Simulation summary

crystal; space group; theory; remark; hole effective mass (harmonic mean over directions) [m₀]
hexagonal BaPdO3; P63mc, No. 186; TASK; doubtful; 3.397
triclinic C8H6N2O2S4; P-1, No. 2; rVV10; -; 0.743